Simulation summary

PbK₂Te₂ (space group C2/c, monoclinic) by HSE06 hybrid DFT => computed least direct gap 1.92 eV, computed band gap with spin-orbit coupling 1.62 eV
V₅Tl₃O₁₄ (space group P31m, trigonal), (0001) facet by r2SCAN meta-GGA => surface energy 0.24 J/m2
kesterite SnBeCu₂Se₄ by an optimally tuned hybrid (PBE-based) => tuned share of exact exchange at short range 24.8 %, spread of the Wannier function that it's tuned on 4.34 Å²
Hf₃Sr₂S₈ (space group C2/m, monoclinic), (100) facet by r2SCAN meta-GGA => ionization energy 6.76 eV
Ge₅Se₆ (space group C2/m, monoclinic) by r2SCAN+rVV10 => density 5.67 g/cm³, energy above competing phases 88 meV/atom, cohesive energy 3.49 eV/atom, states at Fermi level 0.36 per eV per atom
cubic Sc₂O₃, Sc vacancy by r2SCAN, against HSE06's band edges => defect's donor level, below the conduction-band bottom 4.55 eV
CaC₂O₄ (space group Pmna, orthorhombic) by r2SCAN meta-GGA => shear modulus 12 GPa, Young's modulus 34 GPa
NiPrSb₂ (space group P4/nmm, tetragonal) by r2SCAN meta-GGA (remark: another defect is cheaper) => energy of the cheapest swap of two unlike atoms 2.74 eV
Bi12In3WO28 (space group P1) by r2SCAN meta-GGA (remark: the magnetic order is undecided) => largest atomic moment 0.26 μB, magnetisation 0.02 T, lead of parallel spins over the best other order 0.0 meV per magnetic atom
BeCdGe2P4 (space group I-4), (100) surface by r2SCAN meta-GGA => adsorption energy of whole H2 in r2SCAN -0.07 eV
CuTb₂KS₄ (space group Cmcm, orthorhombic), (011) facet by r2SCAN meta-GGA => surface energy 0.66 J/m2
ZnN₂O₆ (space group Pa3̄, cubic), (210) facet by r2SCAN meta-GGA => surface energy 0.29 J/m2